Compound & Symmetry & Theory & Result \\
\hline
Cs2HgZn3F12 & C2/m & HSE06 & magnitude of the largest Hg magnetic moment within atomic spheres 0.37 Bohr magnetons; magnitude of the largest F magnetic moment within atomic spheres 0.19 Bohr magnetons \\
FeRhP6 & C2/m, No. 12 & HSE06 & magnitude of the largest Fe magnetic moment within atomic spheres 1.15 Bohr magnetons \\
Ba4AsSe3 & Pm-3m, No. 221 & HSE06 & magnitude of the largest As magnetic moment within atomic spheres 0.66 Bohr magnetons \\
RbAgMnCl4 & P21/m & HSE06 & magnitude of the largest Mn magnetic moment within atomic spheres 4.31 Bohr magnetons \\